Simulation summary

At the RPBE//rev-vdW-DF2 level, the reaction MoO2Br2* → MoO2Br* + Br* on Mo(110) precovered with 10.7 NH per nm² (1.12 nm² cell) (remark: the layer rearranges into a higher form than its reference, and a lower one may exist; the barrier may be far too high, as the path may not begin at the reactant's lowest pose; the saddle has no imaginary mode on a rigid slab) shows an activation barrier from the adsorbed reactant of 1.44 eV.

At the RPBE//rev-vdW-DF2 level, the reaction Ru(dmbd)(CO)3* → Ru(CH3C(CH)C(CH2)CH3)(CO)3* + H* on Ru(0001) precovered with 3.8 NH per nm² (1.59 nm² cell, dmbd: 2,3-dimethylbutadiene) (remark: DFT didn't follow the whole path) shows an activation barrier from the adsorbed reactant of 0.79 eV, an energy of the transition state relative to the gas-phase reactant of 0.71 eV and an energy of the transition state less that on the clean surface, both relative to the gas of 1.06 eV.